DFT results

At the r2SCAN on HSE06 geometries level, a Fe_La center in hexagonal La₂O₃ (P3̄m1) (charge 0, spin 5/2, about C3v symmetry, nucleus: La with 7 O at 2.37 to 2.77 Å, 3.93 Å from the atom with the most spin, mean of 6 alike) (remark: hardly checked against measurements for such a metal; the isotropic part lacks core polarization) shows an isotropic ¹³⁹La hyperfine coupling a of 3.49 MHz and an axial ¹³⁹La hyperfine coupling b (A∥ = a + 2b) of 0.55 MHz.